Computed values

amorphous SiO2 with 4.1 OH/nm², reaction O-H* + Si2Cl6 → O-Si(SiCl3)Cl2* + HCl, 1.45 nm² cell; r2SCAN+rVV10 (remark: one patch of a glass that a learned potential made; the slab has a lower form); product-state length of the newly formed Si–O bond: 1.63 Å
amorphous Si3N4 with surface densities of 4.3 NH2 and 4.3 NH per nm², reaction NH2* + nPrCOOH → C4H7O2* + NH3 (nPrCOOH = butanoic acid), 1.16 nm² cell; r2SCAN+rVV10 (remark: its edge-sharing tetrahedra may be unusually reactive; one patch of a glass that a learned potential made; the slab has a lower form); product-state length of the newly formed Si–O bond: 1.69 Å
Si(111), with one H on each top Si atom, etch step (*Si)3SiF + H2O(g) → (*Si)2SiF(OH) + *SiH (H2O breaking the Si-Si back bond), 1.15 nm² cell; r2SCAN+rVV10; Si-O distance of the newly formed bond in the product: 1.66 Å; Si-H distance of the newly formed bond in the product: 1.50 Å
hydroxylated (0001) surface of wurtzite-type ZnO, bearing 5.6 bridging OH groups per square nanometre, reaction O-H* + SiH2Cl2 → O-SiH2Cl* + HCl (first ligand exchange), 1.08 nm² cell; r2SCAN+rVV10 (remark: other bonds change too; the polar slab has an unscreened field); bond distance of the new Si-O bond in the product state: 1.58 Å
amorphous Al2O3 with 7.2 OH/nm², reaction O-H* + SiMe3Cl → O-SiMe3* + HCl (SiMe3Cl = chlorotrimethylsilane), 1.11 nm² cell; r2SCAN+rVV10 (remark: one patch of a glass that a learned potential made; other bonds change too; the slab has a lower form); product-state length of the newly formed Si–O bond: 1.61 Å
uncovered monoclinic HfO2(-111), reaction SiMe3Cl → SiMe3* + Cl* (dissociative adsorption), 1.31 nm² cell; r2SCAN+rVV10; bond distance of the new Si-O bond in the product state: 1.67 Å; bond distance of the new Cl-Hf bond in the product state: 2.44 Å